| crystal | case | functional | remark | oxygen-17 quadrupolar coupling C_Q [MHz] |
|---|---|---|---|---|
| a-In-Ga-O (cation ratio In:Ga = 1:2) | O atom (bonded to 1 In and 2 Ga; to 1 In and 3 Ga without the defect; 2.74 Å from the defect) at interstitial H (charge +1; as a hydroxyl; nearest metals Ga at 2.5 Å, In at 2.6 Å, Ga at 2.6 Å, In at 2.7 Å and In at 2.9 Å) | LAK on r2SCAN geometries | such values missed their lab check; a learned potential made the glass | 4.57 |
| amorphous In-Ga-Zn oxide (In:Ga:Zn = 1:3:6) | O atom (bonded to 1 Ga and 3 Zn; 3.65 Å from the defect) at interstitial H (charge +1; as a hydroxyl; nearest metals Ga at 2.4 Å, Ga at 2.5 Å, Zn at 2.8 Å, In at 3.4 Å and Zn at 3.5 Å) | LAK on r2SCAN geometries | such values missed their lab check; a learned potential made the glass | -2.85 |